First-principles data

wurtzite GaN (P63mc), Al on Ga's site next to Fe on Ga's site, charge 0, spin 5/2, about C1 symmetry, nucleus: Ga with 4 N at 1.95 Å, 3.2 Å from the atom with the most spin | r²SCAN on HSE06 geometries | e²qQ/h for ⁶⁹Ga: -2.07 MHz | integrated spin magnetization in the atom's Voronoi volume: 0.010 electrons
monoclinic gallium sesquioxide, tungsten on the gallium site, charge 0, spin 3/2, on the Ga site with 6 O at a mean 2.00 Å, about Cs symmetry, nucleus: Ga with 6 O at 1.92 to 2.08 Å, 3.1 Å from the atom with the most spin, mean of 2 alike | DD-PBE0 on HSE06 geometries | e²qQ/h for ⁶⁹Ga: -8.15 MHz | integrated spin magnetization in the atom's Voronoi volume: 0.012 electrons